First-principles data

| formula | space group | case | method | remark | result |
|---|---|---|---|---|---|
| iridium | Fm3̄m | cleavage through a sheet of interstitial H in the (111) plane, hydrogen sheet concentration 31.27/nm², equivalent to 2 in each primitive planar cell, neutral supercell, split at an interlayer distance of 2.22 Å | RPBE on rescaled r²SCAN geometries | not checked against measurements; the guests by themselves already part the crystal | relaxed work of separation W_sep (both surfaces combined) -0.757 J/m^2 |
| H-terminated Ge(110) (one H per surface Ge atom) | - | etch step (*Ge)(*GeH)2Ge(NH2) + HCl(g) → (*Ge)(*GeH)GeCl(NH2) + *GeH2 (HCl breaking the Ge-Ge chain bond), lateral cell size: 1.36 nm² | transition-state theory on HSE06-D3(BJ)//r²SCAN+rVV10 | r2SCAN+rVV10 missed its lab check on barriers; a higher saddle may lie on the way | log10 of the rate of passage through the TS in s⁻¹ per free site from the gas-phase reactant at 1 Torr and 25 °C -21.6; log10 of the rate of passage through the TS in s⁻¹ per free site from the gas-phase reactant at 1 Torr and 250 °C -11.1; log10 of the rate of passage through the TS in s⁻¹ per free site from the gas-phase reactant at 1 Torr and 600 °C -5.5 |
| CF₄/fluorinated rutile-SnO₂(110) (F_t 4.7 nm⁻², F_br 4.7 nm⁻²) | - | undissociated, 0.78 molecules/nm² | ωB97M-V//r²SCAN+rVV10 | not checked against measurements; depends on the slab's thickness | E_slab+ads − E_slab − E_ads,free -0.23 eV |
| gallium zinc oxide (amorphous, 2 Ga per 1 Zn) | - | O atom (bonded to 1 Ga and 3 Zn; 3.98 Å from the defect) at interstitial H (charge +1; as a hydroxyl; nearest metals Zn at 2.4 Å, Ga at 2.4 Å, Ga at 2.6 Å, Zn at 2.6 Å and Ga at 2.8 Å) | r2SCAN | not checked against measurements; a learned potential made the glass; includes a lasting rearrangement of the glass; without the cell's charged background, about 0.2 eV higher per unit of positive charge; with the core hole its sign may differ | initial-state O 1s core-level binding energy shift relative to the O average in the defect-free film 0.03 eV; initial-state oxygen 1s core-electron binding energy minus that of the same atom without the defect -0.04 eV |
| monoclinic zirconia | - | Tc_Zr, charge +1, spin 1, about C1 symmetry, nucleus: Zr with 7 O at 2.04 to 2.28 Å, 3.43 Å from the atom with the most spin | PBEsol on HSE06 geometries | hardly checked against measurements for such a metal; the isotropic part lacks core polarization | ⁹¹Zr dipolar hyperfine term T (A∥ = a_iso + 2T) -0.91 MHz |
| the gas-phase reaction MoCl5 + cyclo[OSiH2OSiH2OSiH2OSiH2] → Mo(OSiH2OSiH2OSiH2OSiH2Cl)Cl4 | - | second reactant: a molecular model of a siloxane ring of four Si; surface modeled: silica | ωB97X-D3(BJ) | the new group bends back onto the metal, which a surface may not allow | product Mo-Cl distance for the bond that was broken 5.10 Å |
| low-density a-InGaZnO₄ model with ρ = 5.24 g·cm⁻³ | - | In atom (with a share of the trapped electrons; neighbours O at 2.07, 2.22, 2.50 and 2.51 Å; nearest metal Zn at 2.54 Å; 1.91 Å from the defect) at an O vacancy with one H 2.5 Å away (charge -1; as H on metal; the missing O was bonded to 1 In and 2 Zn; the metals nearest to the vacant site are Zn at 1.2 Å, In at 1.9 Å, Zn at 2.8 Å, Ga at 3.1 Å and Ga at 3.4 Å) | LAK ΔSCF on r²SCAN geometries | not checked against measurements; a learned potential made the glass; metals trap two of the electrons, and in HSE06 such forms are almost never as stable as charge +1; without the cell's charged background, about 0.2 eV higher per unit of positive charge | core-electron binding energy shift ΔCEBE of In 3d from the In mean in the defect-free film -0.33 eV |
| the product complex of the gas-phase ligand exchange MoCp2Cl2 + Al(CH3)3 → Mo(CH3)Cp2Cl + Al(CH3)2Cl | - | singlet | ωB97X-D3(BJ) | spin-contaminated | Al–Cl separation for the bond created by the reaction 2.19 Å; Al–Cl Mayer BO (bond made in the reaction) 0.91 |